DFT results

1. elementary step CO_ads → C_ads + O_ads at the Si-terminated TaSi₂(10-12) surface: harmonic transition-state theory on r²SCAN+rVV10//rev-vdW-DF2 (remark: the same calculation in rev-vdW-DF2 missed its lab check on barriers) log10 kf(200 °C) in s⁻¹ 0.3, log10 kf(300 °C) in s⁻¹ 2.3, log10 kf(400 °C) in s⁻¹ 3.7, log10 of the reactive sticking probability at 300 °C -0.9
2. t-ZrO₂ (110) slab in vacuum (P42/nmc, 6 cation layers), Miller indices referred to a 3.6 × 3.6 × 5.2 Å cell, under +3% biaxial strain, clean surfaces, symmetry-constrained: LDA on r²SCAN+rVV10 geometries (remark: not checked against measurements; keeps its phase only while its symmetry is held) surface energy per unit area (mean of both faces, relative to the equally strained crystal) 2.3 J/m2, energy with respect to strain-free monoclinic bulk (P21/c) 853.7 meV per cation, absolute vacuum-level difference between the two surfaces 0.01 eV
3. cubic BN (boron nitride) (F-43m), intrinsic stacking fault (ISF) on (111), 3% tensile strain normal to the plane, including the work done against the constant normal stress, periodic repeat of 49 Å: HSE06 on r²SCAN geometries (remark: not checked against measurements; a shift away from the gap comes only from the repetition) computed BGN -0.002 eV, valence band edge shift with respect to the perfect crystal 0.034 eV, conduction band offset relative to the perfect crystal (positive upward) 0.036 eV
4. gaseous dimethylsilane (SiH2Me2), C atom (bonded to 3 H and Si; one of 2 alike), in the isolated-molecule limit: r²SCAN on r²SCAN+rVV10 geometries ground-state q_Bader(C) -0.76 e, net Bader charge of the core-ionized carbon atom, core-hole charge included -1.40 e
5. dipolar dissociation (DD) channel e + Mo(O)HCl → O⁻ + [MoHCl]⁺ + e (gas phase, rearranged cation): r²SCAN-D4//ωB97X-D3(BJ) (remark: not checked against measurements) thermodynamic threshold (T = 0 K) 13.57 eV
6. reaction Pt(PF3)4(g) + SiH3CH3(g) → PtSi(s) + 4 PF3(g) + H2(g) + CH4(g): ωB97M(2) with measured sublimation enthalpies and rev-vdW-DF2's formation energy of the solid (remark: the same calculation in ωB97M-V missed its lab check) enthalpy change of the reaction at 298 K 0.23 eV
7. clean (111) surface of platinum, one impact of a neutral 6.8 eV Xe atom, incidence angle 45° from the surface normal, impact parameters 1.30 and 0.93 Å to two top-layer Pt atoms, slab at 0 K, at peak force on the projectile: r2SCAN meta-GGA (remark: not checked against measurements; one trajectory, not a mean) potential energy relative to the slab at rest and the projectile at infinity 2.87 eV
8. Mg_Al substitutional defect at the 180° DW on (10-10) in wz-AlN, zigzag inversion domain boundary (IDB*), charge state q = -1, one defect per 185 Å² of wall: LDA on r²SCAN+rVV10 geometries (remark: not checked against measurements; uncorrected for its images' field, which can attract the wall) Eb to the domain wall (positive if attractive) 0.090 eV, magnitude of ΔE between the domains on either side of the wall 0.000 eV
9. [Cd(HPO₄)(H₂O)₅](aq), octahedral, singlet, ligand bound by 1 phosphoryl O, protonated at phosphoryl O; ligand, in any protonation state: phosphate: ωB97M-V/SMD//B3LYP-D4 with 12 explicit outer waters total IAO charge on the outer water molecules 0.00 e
10. Si-O bond breaking by HCl(aq) in SiO₂ modeled as a Si(OSiH₃)₃-OH cluster, 1 M pre-complexed etchant, +3 explicit H2O, direct reaction, no adduct formed: r²SCAN-D4/SMD//B3LYP-D4 (remark: this method missed its lab check) free energy of the pre-reaction complex with respect to the isolated reactants at 25 °C 19.0 kJ mol⁻¹, Gibbs free energy of the transition state (Si–Cl formation, Si–O cleavage, 2 H transfers) relative to the separated reactants at 25 °C 88.9 kJ mol⁻¹, product-complex free energy at 25 °C, referenced to the free reactants 64.8 kJ mol⁻¹
11. a-InGaZnO₄ (cooling rate 270 K/ps), O atom (bonded to 1 In, 1 Ga and 1 Zn; to 1 In, 1 Ga and 2 Zn without the defect; 1.70 Å from the defect) at interstitial H (charge +1; as a hydroxyl; nearest metals Zn at 2.3 Å, In at 2.6 Å, Ga at 2.6 Å, Zn at 2.7 Å and In at 3.0 Å): r2SCAN meta-GGA (remark: such values missed their lab check; a learned potential made the glass) ¹⁷O quadrupole coupling constant (C_Q) 3.89 MHz, quadrupole asymmetry parameter η 0.29
12. CdS (F-43m), slip by 1/6[11-2] on (111), in the glide set, beside an intrinsic fault, as in twinning: r2SCAN meta-GGA magnitude of the slip displacement vector 2.400 Å